Compound & Case & Functional & Remark & Result \\
\hline
bare Mo(110) slab & surface Mo atom (bonded to 10 Mo, and to Cl and Si of the adsorbate; 0.1 Å above the adsorbate-free surface's top heavy atom; one of 2 alike) beside intact adsorbed SiCl2, adsorption density 0.89 nm⁻² & PBEsol ΔSCF on r2SCAN+rVV10 geometries & its lab check passed, but had no case like this; at best metastable, as a reacted form is lower & Mo 3d5/2 BE (vs. E$_F$, one-point calibration to experiment) 227.73 eV; Mo 3d5/2 binding energy shift relative to the substrate peak -0.16 eV \\
bare Co(0001) slab & Mo atom (in Cl2Mo; bonded to 2 Cl, and to 4 Co of the surface) of the adsorbed product of the step MoCl3* → MoCl2* + Cl* (earlier: MoCl5 dissociates at its bond to Cl, then the fragment gives Cl to the face), adsorption density 1.19 nm⁻² & RPBE ΔSCF on r2SCAN+rVV10 geometries & its lab check passed, but had no case like this; its calibration, in a metal, may not carry over; the product may have lower forms; about the mean of a spin-split line; less sure for a transition metal in a compound & Mo 3d5/2 BE (vs. E$_F$, one-point calibration to experiment) 228.02 eV \\
amorphous Al2O3 between Mo(110) electrodes with 6.2 more O per nm² & Mo atom (bonded to 1 H at 1.89 Å and 8 Mo at 2.62 to 3.19 Å; bonded to the added H; in the electrode's outer plane) at H on O's site (1.0 Å outside the electrode's outer plane) in a stack & LAK ΔSCF on r2SCAN geometries & atoms' shifts narrowly missed their lab check; one small model of the interface; the stack has a lower, rebuilt form & Fermi-level-referenced Mo 3d5/2 binding energy (calibrated with one measured line) 228.05 eV; ΔE$_B$(Mo 3d) relative to the electrode-interior average without the defect -0.07 eV \\
Ir(111), with a quarter layer of O in fcc hollows (2×2) & Mo atom (bonded to 5 Cl, and to O of the surface) of intact adsorbed MoCl5, coverage 0.98 per nm² & RPBE ΔSCF on r2SCAN+rVV10 geometries & its lab check passed, but had no case like this; may be in another magnetic state; its calibration, in a metal, may not carry over; at best metastable, as a reacted form is lower; a bond of the surface opens; less sure for a transition metal in a compound & Mo 3d5/2 BE (vs. E$_F$, one-point calibration to experiment) 229.41 eV \\